First-principles data

| Compound | Space group | Case | Functional | Remark | Result |
|---|---|---|---|---|---|
| Sr3La(CN2)2F5 | Cm | - | DFT (r2SCAN) | signs depend on the cell's orientation | EO coefficient r11 -1.06 pm/V; EO coefficient r33 0.99 pm/V; EO coefficient r13 -0.92 pm/V; EO coefficient r53 -0.05 pm/V |
| Ge3SeS2 | P21/m | holes | r2SCAN with spin–orbit coupling | The undoped crystal's own electrons and holes change the coefficient by 10 μV/K or more up to 10¹⁸ per cm³ at 600 K and up to 10¹⁹ at 900 K, and the second set's often at heavier doping and lower temperature too. Those values, of which some even have their sign reversed, hang on the gap, and on giving electrons and holes the same relaxation time. r2SCAN usually makes a gap too narrow. HSE06 gives these bands a gap of 0.88 eV | thermopower S with 1e+18 carriers/cm³ at 900 K -103 μV/K; thermopower S with 1e+19 carriers/cm³ at 900 K 348 μV/K; thermopower S with 1e+20 carriers/cm³ at 900 K 238 μV/K; thermopower S with 1e+21 carriers/cm³ at 900 K 90 μV/K |